Simulation summary

Ac2AlRhO6 in Fm-3m
functional: r2SCAN
energy spacing of the two uppermost valence bands: 0.00 eV

K7SrBi2B15O30 in R32
functional: r2SCAN
energy spacing of the two uppermost valence bands: 0.03 eV

Tm3CuO6 in P-1
functional: r2SCAN
energy spacing of the two uppermost valence bands: 0.18 eV

Rb2ZnSe2 in Ibam
functional: r2SCAN+rVV10
energy spacing of the two uppermost valence bands: 0.00 eV

Fr2AsCl5 in I4mm
functional: r2SCAN+rVV10
energy spacing of the two uppermost valence bands: 0.85 eV

K4GeO4 in P21/c
functional: r2SCAN
energy spacing of the two uppermost valence bands: 0.00 eV

Mg(H2PO2)2·6H2O in P42/nmc
functional: r2SCAN+rVV10
energy spacing of the two uppermost valence bands: 0.00 eV

Sr3P2O2S6 in P-3m1
functional: r2SCAN
energy spacing of the two uppermost valence bands: 0.30 eV

K3Tl3ZnF8 in R-3m
functional: r2SCAN
energy spacing of the two uppermost valence bands: 0.00 eV

CdBeO2 in I-42d
functional: r2SCAN
energy spacing of the two uppermost valence bands: 0.01 eV

Ag2S2O7 in C2/m
functional: r2SCAN
energy spacing of the two uppermost valence bands: 0.28 eV

C2H9N5O7 in P-1
functional: r2SCAN+rVV10
energy spacing of the two uppermost valence bands: 0.06 eV

Li4Pm3TmTe8 in R-3m
functional: r2SCAN+rVV10
energy spacing of the two uppermost valence bands: 0.02 eV

Mg7SBr12 in R-3
functional: r2SCAN+rVV10
energy spacing of the two uppermost valence bands: 0.00 eV

Zn3Se2S in Cc
functional: r2SCAN
energy spacing of the two uppermost valence bands: 0.00 eV

BaCdGaF7 in C2/c
functional: r2SCAN
energy spacing of the two uppermost valence bands: 0.00 eV